Crystal, Symmetry, Case, Functional, Remark, ΔE_sub [eV]
C15 TiCo2, -, "Sb incorporated on the Ti sublattice, 1 in 16", MACE-MPA-0 (machine-learned potential), -, 1.25
Ag2ZnSnS4 (silver zinc tin sulfide), I-42m, "Mn incorporated on the Ag sublattice, 1 in 8", PBEsol, -, -0.09
Rb-K-Sn-Bi compound RbKSn2Bi2, P3m1, "Te incorporated on the Bi sublattice (site 2 of 2), 1 in 8", r2SCAN, doubtful, -0.22
ZrSiO4 (zirconium silicate), I4_1/amd, "Pd incorporated on the Si sublattice, 1 in 6", PBEsol, doubtful: two programs disagree under PBEsol, 10.52
cadmium gallium oxide CdGa4O7, C2/c, "Si incorporated on the Ga sublattice (site 2 of 2), 1 in 8", PBEsol, -, -1.63
Pd-Au compound PdAu, R-3m, "Cu incorporated on the Au sublattice, 1 in 16", r2SCAN, doubtful, -0.09
Cu3AsS4, Pmn2_1, "B incorporated on the As sublattice, 1 in 4", MACE-MPA-0 (machine-learned potential), -, -0.56
Mg-La-Zn compound MgLa4Zn, P4/mmm, "Sn incorporated on the Mg sublattice, 1 in 4", HSE06, -, -1.26
ThBrCl, P2_1/m, "I incorporated on the Br sublattice, 1 in 8", rVV10, -, 0.58
TaSn2S3Se3, P3m1, "As incorporated on the Se sublattice (site 1 of 3), 1 in 12", r2SCAN+D3(BJ), -, 1.63
La-Ir-In-Ga compound La2Ir4InGa3, P-4m2, "Pb incorporated on the In sublattice, 1 in 4", HSE06, -, 0.72
wurtzite-stannite Cu2CdSiS4, -, "Ge incorporated on the Si sublattice, 1 in 4", SG4, -, 0.90
AlB2-type scandium diboride, -, "K incorporated on the Sc sublattice, 1 in 8", r2SCAN, -, 7.20
L21 NbRu2Al, -, "Mo incorporated on the Ru sublattice, 1 in 16", SOGGA, doubtful: it includes the strain energy of another functional's geometry, 1.68
Pt3Ge2, Cmcm, "As substituting for Ge (7-fold site), 1 in 12", BEEF-vdW, doubtful: it includes the strain energy of another functional's geometry, 0.51
tetragonal Pt3Al, P4/mbm, "Au incorporated on the Al sublattice, 1 in 8", r2SCAN+SOC, doubtful: it includes the strain energy of another functional's geometry, 3.65